compound	case	functional	remark	core-level Si 2p3/2 binding energy (from the vacuum level of the adsorbate-free surface, calibrated to one measured line) [eV]
Ge(100)-(2×1), with one OH and one H on each dimer, and every OH on the same side of the row	Si atom (in SiH4, which has no bond to the surface; bonded to 4 H) of reacted Si2H6 (split into H3OSi (with OH from the slab, on Ge) and H4Si (with no bond to the surface)), coverage 0.78 per nm²	HSE06 ΔSCF on r²SCAN+rVV10 geometries	its lab check passed, but had no case like this; other products may be lower	105.43
clean AlN(10-10) surface	Si atom (bonded to 3 H and N) of intact adsorbed SiH3(NiPr2), adsorbed at an areal density of 1.08/nm²	r²SCAN ΔSCF on r²SCAN+rVV10 geometries	its lab check passed, but had no case like this; at best metastable, as a reacted form is lower	106.91